Computed values

[r2SCAN+rVV10] hydroxylated wurtzite ZnO(0001) (5.6 bridging OH/nm²), C atom (in C6H6N; bonded to N and 2 C) of the adsorbed product of the step OH* + aniline → NHPh* + H2O, θ = 0.92 nm⁻² (remark: the slab has an unscreened polarization field; the product may have lower forms): bond length C-N = 1.36 Å, bond length C-C = 1.42 Å, height above the adsorbate-free surface's top heavy atom = 1.5 Å
[ωB97M-V//ωB97X-D3(BJ)] gaseous Os(OH)4, name: tetrahydroxoosmium (remark: not checked against measurements; a ground state's spin is unsure): adiabatic ionization energy = 8.26 eV, vertical electron affinity = 1.97 eV, adiabatic electron affinity = 2.50 eV
[LAK on r2SCAN geometries] amorphous 3:1:2 indium-gallium-zinc oxide, O atom (bonded to 2 In, 1 Ga and 1 Zn; 3.93 Å from the defect) at an O vacancy (charge 0; the missing O was bonded to 2 In, 1 Ga and 1 Zn; nearest metals Ga at 1.5 Å, In at 1.9 Å, Zn at 2.0 Å, In at 2.6 Å and Ga at 3.0 Å) (remark: such values missed their lab check; a learned potential made the glass): quadrupole coupling C_Q of ¹⁷O = 1.51 MHz
[r2SCAN meta-GGA] amorphous InGaZnO4, O atom (bonded to 1 In, 1 Ga and 1 Zn; 3.75 Å from the defect) at interstitial H (charge -1; as H on metal; nearest metals Ga at 1.7 Å, Zn at 1.7 Å, Ga at 3.0 Å, In at 3.3 Å and Ga at 3.4 Å) (remark: such values missed their lab check; a learned potential made the glass; the structure isn't a minimum in HSE06; usually not the lowest form at this charge): quadrupole coupling C_Q of ¹⁷O = 4.78 MHz, field-gradient asymmetry η = 0.60
[r2SCAN+rVV10] fully strained Si0.75Ge0.25(001)-(2×1) on the Si lattice, H-covered, in-plane strain −1.0%, reaction SiCl2(g) + H* → SiHCl2* (insertion in a surface bond) at a surface Si atom, 2.36 nm² surface cell (remark: one random arrangement of the alloy): zero-point correction to the activation barrier (from the adsorbed state) = -0.02 eV, zero-point correction to the transition-state energy (relative to the separated reactants) = 0.00 eV, zero-point correction to the adsorption energy before reaction = 0.01 eV, zero-point correction to the reaction energy (from the separated reactants to the product) = 0.07 eV
[PBE0-D3(BJ)//ωB97X-D3(BJ)] gas-phase dissociation MeCN → CN + CH3, parent molecule: acetonitrile (remark: not checked against measurements): bond dissociation energy at 0 K = 5.41 eV
[r2SCAN-D4/SMD//B3LYP-D4] Si(OSiH3)3–CH3 + OH⁻(aq) (Si–C cleavage, low-k SiCOH cluster model), 1 M etchant, 3 more waters treated explicitly, associative channel (remark: this method missed its lab check; the change with temperature is unreliable; B3LYP-D4 and ωB97M-V disagree, so the saddle may be misplaced): log10 of the Eyring rate per bond in s⁻¹ (80 °C, 1 mol/L of etchant) = -8.1
[r2SCAN ΔSCF on r2SCAN+rVV10 geometries] bare TiN(100), surface Ti atom (bonded to 5 N, and to O of the adsorbate; 0.1 Å above the adsorbate-free surface's top heavy atom; one of 2 alike) beside intact adsorbed O3, coverage 0.86 per nm² (remark: its lab check passed, but had no case like this; its calibration, in a metal, may not carry over; at best metastable, as a reacted form is lower): core-level Ti 2p3/2 binding energy (from the Fermi level, calibrated to one measured line) = 455.24 eV
[r2SCAN-D4//ωB97X-D3(BJ)] reactant complex of the gas-phase reaction Al(CH3CH(CH3)O)(CH3)2 + Si(NH2)4 → Al(NHSi(NH2)3)(CH3CH(CH3)O)(CH3) + CH4, singlet; second reactant: a molecular model of an amino group; surface modeled: silicon nitride (remark: not checked against measurements): enthalpy at 298 K relative to the separated reactants = -119.9 kJ/mol
[r2SCAN+rVV10] a-SiO2 (4.1 OH/nm²), reaction OH* + EtOH → OEt* + H2O (EtOH = ethanol), 1.45 nm² supercell (remark: one patch of a glass that a learned potential made; the saddle covers only part of the step; the slab has a lower form): Si-O distance at the transition state (a bond that the reaction forms) = 1.79 Å, H-O distance at the transition state (a bond that the reaction forms, shorter of two) = 1.18 Å, H-O distance at the transition state (a bond that the reaction forms, longer of two) = 1.28 Å, O-H distance at the transition state (a bond that the reaction breaks, shorter of two) = 1.16 Å, O-H distance at the transition state (a bond that the reaction breaks, longer of two) = 1.22 Å, Si-O distance at the transition state (a bond that the reaction breaks) = 1.80 Å
[RPBE on rescaled rev-vdW-DF2 geometries] CoSi(100) slab with one Ru atom substituted at the Co site 4.3 Å below its Co/Si-terminated surface (remark: the same calculation in rev-vdW-DF2 missed its lab check on pure metals; the clean slab may be magnetic): substitution energy (Ru taken from solid Ru, Co returned to ferromagnetic solid Co) = 0.23 eV
[HSE06 hybrid DFT] C on O's site in a stack of monoclinic HfO2(001) between TaC(001) electrodes, N = 7.5×10¹³ cm⁻², 1.3 Å from the electrode's outermost plane at interface 1, site with 2 Hf and 1 Ta bonds (remark: one site in one model; the defect moves or rebonds away from this site; not checked against measurements): formation energy at the electrode's Fermi level (against graphite and O2 molecules) = 5.50 eV
[TASK on r2SCAN+rVV10 geometries] a shorted capacitor of polar (Pca21) HfO2 (001) between Si-ended CoSi2(001) electrodes, 8 cation planes thick, fluorite-type CoSi2 strained to fit the film, abrupt single-domain model, polarization counted from cubic fluorite (remark: not checked against measurements; the electrode is strained by up to 5.6%): out-of-plane electric field in the film (negative if it opposes the polarization) = -0.4 MV/cm
[PBE0-D3(BJ)] gaseous SnMe3(dmp), dmp: 3-dimethylaminopropyl: dipole moment = 1.69 D, HOMO energy = -6.33 eV, theoretical HOMO-LUMO gap = 6.02 eV, zero-point energy = 723.5 kJ/mol, standard entropy at 298 K = 534 J/(mol K), harmonic wavenumber of the strongest infrared band = 2950 cm-1
[HSE06 hybrid DFT] CuAu-I ordered GaInAs2, hydrogen–silicon complex (H(i)–Si(In)), chemically ordered alloy, most stable configuration at every charge state (remark: not checked against measurements): lowest principal value of the elastic dipole (positive if it expands the crystal) (charge 0) = -5.2 eV, middle principal value of the elastic dipole (positive if it expands the crystal) (charge 0) = -5.2 eV, highest principal value of the elastic dipole (positive if it expands the crystal) (charge 0) = -4.2 eV
[LC-ωPBE-D3(BJ)/SMD//B3LYP-D4] the aqueous cleavage of the Ge-Si bond of Ge(SiH3)(OH)2-SiH3 (a cluster model of SiGe) by F⁻, 2 further explicit waters, etchant at 1 mol/L, associative path (remark: this method missed its lab check): Gibbs energy of the reactant complex relative to the separated reactants (25 °C) = 10.2 kJ/mol, Gibbs energy of the first transition state relative to the separated reactants (Ge-F forms, 25 °C) = 36.4 kJ/mol, Gibbs energy of the first intermediate relative to the separated reactants (adduct, 25 °C) = 32.6 kJ/mol, Gibbs energy of the second transition state relative to the separated reactants (Ge-Si breaks, 25 °C) = 126.0 kJ/mol, Gibbs energy of the second intermediate relative to the separated reactants (with the bond broken and a new group on the center, 25 °C) = 119.8 kJ/mol, Gibbs energy of the third transition state relative to the separated reactants (H transfer, 25 °C) = 121.6 kJ/mol
[harmonic transition-state theory on optB88-vdW//rev-vdW-DF2] splitting of chemisorbed CH2CHCC into adsorbed CHCHCC and a hydrogen adatom on Al-terminated Al3Ta(110) (remark: the same calculation in rev-vdW-DF2 missed its lab check on barriers): log10 of the forward rate constant in s⁻¹ (200 °C) = 3.1, log10 of the forward rate constant in s⁻¹ (300 °C) = 4.9, log10 of the forward rate constant in s⁻¹ (400 °C) = 6.2, log10 of the backward rate constant in s⁻¹ (300 °C, per site at unit coverages) = 7.4
[CCSD(T)//ωB97X-D3(BJ)] ionizing electron–TeCl(NCO) collision in the gas phase that yields the TeCl cation, a neutral NCO fragment and 2 free electrons (remark: not checked against measurements): thermochemical threshold energy at 0 K = 11.36 eV
[LAK] Ru vacancy in a stack of amorphous Al2O3 between Ru(0001) electrodes, interface 1, first electrode layer from the oxide, 1 oxygen and 9 ruthenium neighbours, N = 10.5×10¹³ cm⁻² (remark: one site in one model; includes a wider rearrangement of the stack; far spins add noise; not checked against measurements): formation energy at the electrode's Fermi level (against hcp Ru) = 1.13 eV
[r2SCAN meta-GGA] InAs (space group F-43m) doped with 6.6×10²⁰ cm⁻³ Mg occupying 3.7% of the In sublattice, neutral dopant repeated periodically, cell clamped at the dopant-free r2SCAN+rVV10 lattice, SO coupling ignored (remark: not checked against measurements): shift of the valence band edge on doping (aligned at the host's cores) = 0.030 eV, spectral weight kept by the valence band edge = 99 %, share of the valence band edge on Mg = 0.3 %, shift of the conduction band edge on doping (aligned at the host's cores) = 0.106 eV, spectral weight kept by the conduction band edge = 97 %, share of the conduction band edge on Mg = 0.4 %
[rev-vdW-DF2//r2SCAN+rVV10] (3-aminopropyl)triethoxysilane adsorbed on Si(100)-(2×1), with one H on each dimer atom, non-dissociative adsorption, θ = 0.42 nm⁻² (remark: not checked against measurements): adsorption energy (negative if bound) = -0.60 eV
[CCSD(T)//ωB97X-D3(BJ)] gas-phase dissociative ionization e⁻ + InMeF2 → InMeF + F⁺ + 2 e⁻ (remark: not checked against measurements): thermochemical threshold energy at 0 K = 22.15 eV
[HSE06 hybrid DFT] monoclinic HfO2, hafnium-site sodium, total magnetic moment 1 μB for q = 0 and 0 μB for q = -1, metastable configuration at q = 0 (remark: such values missed their lab check): effective phonon energy (charge 0, along the 0/-1 configuration coordinate) = 29 meV, relaxation energy (charge -1, from the geometry of charge 0) = 1.46 eV, Huang Rhys factor (charge -1, from the geometry of charge 0) = 40, effective phonon energy (charge -1, along the 0/-1 configuration coordinate) = 32 meV, emission width at 0 K (electron capture at charge 0) = 0.56 eV
[DFT (PBEsol)] single Rh adatom at an A-type step on Rh(111) with Ag in every other edge site (remark: the adatom is metastable, as it's lower once it enters or rearranges the surface; the added element's arrangement is assumed): distance to the nearest Rh atom (at the step's foot) = 2.48 Å, Bader charge (at the step's foot) = -0.02 e, magnitude of its Hirshfeld spin moment (at the step's foot) = 0.00 μB